Calculated properties

| Compound | Symmetry | System | Method | Remark | Result |
|---|---|---|---|---|---|
| Σ3 (112)[1-10] symmetric tilt CSL boundary in CsCl-type NiAl with Ni substituted by Ta | - | one solute atom per 0.80 nm² | RPBE | not checked against measurements | Rice-Wang change in the work of separation per solute atom (negative if embrittling) (solute left where the cleavage finds it) 0.31 eV |
| ML α-In2Se3 | - | at +1% biaxial strain, relaxed from a polar start, fourfold metal below and sixfold above | r2SCAN+rVV10 | not checked against measurements | valence band maximum relative to the vacuum above (at 0.30 of the way from Γ to M) -6.762 eV; conduction band minimum relative to the vacuum above (at Γ) -5.598 eV |
| breakdown of AlH(CH3)2Cl already adsorbed on Al/Rh-terminated RhAl(110) into AlH(CH3)Cl* and CH3* | - | - | RPBE//rev-vdW-DF2 | this method puts whole depositions too far uphill; a bond is so stretched that an adsorbate may be little more than its pieces | reaction energy (each species adsorbed separately) -0.20 eV |
| LaAuAl | Pnma | r2SCAN structure, axes b < c < a | r2SCAN + spin-orbit coupling | - | product ρλ of resistivity and mean free path (constant mean free path, along a) 20.1 ×10⁻¹⁶ Ω m²; product ρλ of resistivity and mean free path (constant mean free path, along b) 19.0 ×10⁻¹⁶ Ω m²; product ρλ of resistivity and mean free path (constant mean free path, along c) 24.6 ×10⁻¹⁶ Ω m²; product ρλ of resistivity and mean free path (constant mean free path, from the conductivity's mean over directions) 21.0 ×10⁻¹⁶ Ω m² |
| single water molecule incorporated molecularly or as two hydroxyl groups in amorphous indium gallium zinc oxide (In:Ga:Zn = 1:1:2) | - | - | HSE06 hybrid DFT | a learned potential made the glass; not checked against measurements, and a related check on crystals missed | standard deviation over sites beside voids of the energy as two hydroxyls less that as the whole molecule 0.32 eV |
| the aqueous cleavage of the Si-Si bond of Si(SiH3)(OH)2-SiH3 (a cluster model of silicon) by NH2O⁻ | - | 3 further explicit waters, etchant at 1 mol/L, associative path | PBE0-D3(BJ)/SMD//B3LYP-D4 | this method missed its lab check; the change with temperature is unreliable | log10 of the Eyring rate per bond in s⁻¹ (80 °C, 1 mol/L of etchant) 6.9 |
| pristine surface of amorphous InGaZnO4 | - | C atom (bonded to 3 H and N; C-N 1.44 Å; one of 7 alike) of intact adsorbed Sn(NMe2)4, coverage 0.86 per nm² | r2SCAN on r2SCAN+rVV10 geometries | one small patch, and a learned potential made the glass | Bader charge of C (ground state) 0.43 e; Bader charge of C (with the core hole, counting its charge) -0.75 e; adsorbate's gain of Bader electrons with the core hole (which overstates the charge transfer) 0.20; range of the initial-state C 1s shifts over the like atoms (highest less lowest) 0.37 eV |
| amorphous Si3N4 with 4.3 NH2 and 4.3 NH per nm² | - | reaction [C5H7O2]* + Ru(dmbd)(CO)3 → [C5H7O2]Ru(dmbd)(CO)2* + CO (Ru(dmbd)(CO)3 = tricarbonyl(2,3-dimethylbutadiene)ruthenium) at a full inhibitor layer of acetylacetone (enol) (bound by Hacac + NH2* → C5H7O2* + NH3; 3.4 per nm²), 1.16 nm² cell, gas at 10 Pa | transition-state theory on HSE06-D3(BJ)//r2SCAN+rVV10 | not checked against measurements; an unconfirmed saddle; its edge-sharing tetrahedra may be unusually reactive; one patch of a glass that a learned potential made; the slab has a lower form; with estimated vibrations | Arrhenius activation energy of the reaction from the adsorbed state (250 °C) 1.70 eV; log10 of the rate constant of the reaction from the adsorbed state in s⁻¹ (250 °C) -2.2; log10 of the reverse rate constant in s⁻¹ (250 °C) 6.6; log10 of the reaction probability per collision (250 °C) -15.8 |